First-principles data

MVS gives orthorhombic IrCr2SbO8 in Cmmm (constrained to the IrCr2BiO8 lattice) (remark: doubtful) a density of states N(E) averaged over approximately EF ± 0.4 eV of 0.221 states/eV per atom, a spin polarization ratio near the Fermi energy of 91.67 % and a largest single-site spin moment (m_max) of 2.744 μB.
DFT (PBEsol) gives tetragonal titanium vanadium oxide (TiVO4) in P-42_1m a density of states N(E) averaged over approximately EF ± 0.4 eV of 0.405 states/eV per atom, a spin polarization ratio near the Fermi energy of 79.23 %, a largest single-site spin moment (m_max) of 0.925 μB and an energy relative to the ordered I41md structure of 3.680 meV per atom.
DFT (PBEsol) gives orthorhombic LaCoIn4 intermetallic in Cmcm a density of states N(E) averaged over approximately EF ± 0.4 eV of 0.524 states/eV per atom.
DFT-LDA gives tetragonal Pb2NiO3F in P4/nmm (remark: doubtful: the cells may be in different spin or electronic states, so their differences needn't come from the stated change) a density of states N(E) averaged over approximately EF ± 0.4 eV of 0.372 states/eV per atom.
r²SCAN+SOC gives trigonal iridium germanide (IrGe4) in P3_121 (uniaxially strained by +2% along [11-20]) a density of states N(E) averaged over approximately EF ± 0.4 eV of 0.206 states/eV per atom.
DFT (PBEsol) gives trigonal HfWSi2C4 in P3m1 (P3m1 ordered phase, 40% dissimilar pairs) a density of states N(E) averaged over approximately EF ± 0.4 eV of 0.344 states/eV per atom and an energy difference ΔE with respect to the P3m1 arrangement having 20% dissimilar-atom pairs of 83.90 meV per atom.
DFT (PBEsol) predicts that triclinic Ta10Nb3 intermetallic in P-1 (at 6 GPa) has a density of states N(E) averaged over approximately EF ± 0.4 eV of 1.285 states/eV per atom.
DFT-LDA gives Sc2TiN3 in Cmmm a density of states N(E) averaged over approximately EF ± 0.4 eV of 0.222 states/eV per atom.
DFT (PBEsol) predicts that PuGe3 in Pm-3m (remark: not the ground state) has a density of states N(E) averaged over approximately EF ± 0.4 eV of 1.272 states/eV per atom and a largest single-site spin moment (m_max) of 4.636 μB.
r2SCAN meta-GGA gives orthorhombic Pd5Bi intermetallic in Cmme (uniaxially strained by +2.25% along [100]) a density of states N(E) averaged over approximately EF ± 0.4 eV of 0.686 states/eV per atom, an E(ε) − E(0) of 2.503 meV per atom and a uniaxial stress (+ tensile, − compressive) of 2.034 GPa.
HSE06 hybrid DFT predicts that trigonal Ga3Al3N4As2 in P3m1 has a density of states N(E) averaged over approximately EF ± 0.4 eV of 0.081 states/eV per atom.
HSE06 hybrid DFT predicts that orthorhombic MgAg2TeSe4 in Imma (biaxial ε∥ = -0.5%, (010) plane) has a density of states N(E) averaged over approximately EF ± 0.4 eV of 0.131 states/eV per atom.
DFT (PBEsol) gives cubic MgTi2O4 a density of states N(E) averaged over approximately EF ± 0.4 eV of 0.576 states/eV per atom.
r²SCAN+D3(BJ) predicts that trigonal WHfS2Te2 in P-3m1 (biaxial ε∥ = -0.5%, (0001) plane) has a density of states N(E) averaged over approximately EF ± 0.4 eV of 0.440 states/eV per atom, an E(ε) − E(0) of 0.812 meV per atom and a mean in-plane normal stress in the tension-positive convention of -1.041 GPa.
WC gives rhombohedral copper chromium niobium sulfide (Cu2Cr3NbS8) in R-3m a density of states N(E) averaged over approximately EF ± 0.4 eV of 0.364 states/eV per atom, a spin polarization ratio near the Fermi energy of 31.12 % and a largest single-site spin moment (m_max) of 2.720 μB.
r2SCAN meta-GGA gives Ga5Al2N5Sb2 in R3m a density of states N(E) averaged over approximately EF ± 0.4 eV of 0.127 states/eV per atom.
HSE06 hybrid DFT gives orthorhombic Sn2Si4C5Ge in Pmm2 (at 5 GPa) a density of states N(E) averaged over approximately EF ± 0.4 eV of 0.050 states/eV per atom.
DFT (PBEsol) predicts that BaMgInGa2 in F222 has a density of states N(E) averaged over approximately EF ± 0.4 eV of 0.346 states/eV per atom.
HSE06 hybrid DFT gives monoclinic La4ZnCd2HgSi4 in C2 (at 6 GPa) a density of states N(E) averaged over approximately EF ± 0.4 eV of 0.458 states/eV per atom.
r²SCAN+D3(BJ) gives monoclinic tantalum platinum selenide (TaPt3Se8) in C2/m (uniaxially strained by +1.6% along [001]) a density of states N(E) averaged over approximately EF ± 0.4 eV of 0.272 states/eV per atom, an E(ε) − E(0) of 1.877 meV per atom and a uniaxial stress (+ tensile, − compressive) of 1.632 GPa.
BEEF-vdW predicts that HfZr2Ru4Ge4 in Immm has a density of states N(E) averaged over approximately EF ± 0.4 eV of 0.676 states/eV per atom.
r2SCAN meta-GGA predicts that rhombohedral SnSi6C2Ge5 in R3m (at 1.5 GPa) has a density of states N(E) averaged over approximately EF ± 0.4 eV of 0.058 states/eV per atom.
DFT-LDA gives orthorhombic Ba2Mg6Si2Ge in Imm2 a density of states N(E) averaged over approximately EF ± 0.4 eV of 0.387 states/eV per atom.
HSE06 hybrid DFT gives orthorhombic RuCo2CuRh2Al6 in Pmm2 a density of states N(E) averaged over approximately EF ± 0.4 eV of 0.251 states/eV per atom.